rock-salt TiN in Fm-3m, (001) surface, 14.7 Å film
functional: DFT (PBE)
work function: 2.84 eV
experimental value: TiN (Fm-3m): work function 3.75 eV

NiPS3, neutral P monovacancy in a sheet, calculated in a cell of 30 atoms
functional: DFT-LDA
remark: doubtful
work function: 5.35 eV

C40 NbSi2(0001), 10.9 Å thin film
functional: revPBE
work function: 3.93 eV
experimental value: NbSi2 (P6222): work function 4.18 eV (298 K)

L21 Co2SnTi(1 1 0), 8.5 Å thin film
functional: DFT (PBEsol)
work function: 4.34 eV